Simulation summary

At the DFT (r2SCAN) level, NaMgNdHg in No. 216 (+2% [001] uniaxial strain) (remark: not the ground state) shows a calculated energy band gap of 0.00 eV.